[LDA] RuSe4 (C2/m): N(E) within ~0.4 eV of E_F = 0.445 states/eV per atom
[HSE06+D3(BJ)] Se₅Ta (No. 63): N(E) within ~0.4 eV of E_F = 0.252 states/eV per atom
[r2SCAN+SOC] IrGe4 (P3121), +2% uniaxial strain along [11-20]: N(E) within ~0.4 eV of E_F = 0.206 states/eV per atom
[MS1] Al₈Ir₃Pt₂Rh₃ (No. 42), ordered, space group Fmm2, 71% unlike pairs: N(E) within ~0.4 eV of E_F = 0.262 states/eV per atom
[GGA-PBEsol] Pt3Ni2CuAl6 (Cmmm), -0.75% biaxial strain in the (001) plane: N(E) within ~0.4 eV of E_F = 0.357 states/eV per atom, energy difference ΔE with respect to the unstrained lattice = 0.420 meV atom⁻¹, mean in-plane stress (negative in compression) = -0.446 GPa
[SCAN] BiIn (No. 10), ordered, space group P2/m, 50% unlike pairs: N(E) within ~0.4 eV of E_F = 0.450 states/eV per atom
[r²SCAN] MnIrZn4 (C2/m), +1.5% uniaxial strain along [100]: N(E) within ~0.4 eV of E_F = 0.228 states/eV per atom, maximum atom-resolved spin moment = 4.009 Bohr magnetons, energy difference ΔE with respect to the unstrained lattice = 1.676 meV atom⁻¹, uniaxial stress σ (positive in tension) = 2.600 GPa
[GGA-PBEsol] Al₆CoPtRu₄ (No. 123), -1% (001) biaxial strain: N(E) within ~0.4 eV of E_F = 0.587 states/eV per atom, energy difference ΔE with respect to the unstrained lattice = 2.906 meV atom⁻¹, mean in-plane stress (negative in compression) = -3.609 GPa
[OFR2] Zr2Pt2Se5Te3 (Pm), +0.8% uniaxial strain along [100]: N(E) within ~0.4 eV of E_F = 0.252 states/eV per atom
[r²SCAN] Ca2CoNi3 (C2/m), on the lattice of Ca2CoPt3: N(E) within ~0.4 eV of E_F = 0.854 states/eV per atom, spin polarisation of the electronic states near the Fermi level = -6.77 %, Voigt–Reuss–Hill shear modulus = 16.36 GPa, Young's modulus (Voigt–Reuss–Hill average) = 43.57 GPa, maximum atom-resolved spin moment = 2.013 Bohr magnetons, Hill-averaged Poisson ratio = 0.331
[GGA-PBEsol] Al₈CaY₃ (No. 160), -1% (0001) biaxial strain: N(E) within ~0.4 eV of E_F = 0.542 states/eV per atom, energy difference ΔE with respect to the unstrained lattice = 2.180 meV atom⁻¹, mean in-plane stress (negative in compression) = -1.725 GPa
[HSE03] N₈Ti₃Y₅ (No. 166), ordered, space group C2/m, 50% unlike pairs: N(E) within ~0.4 eV of E_F = 0.238 states/eV per atom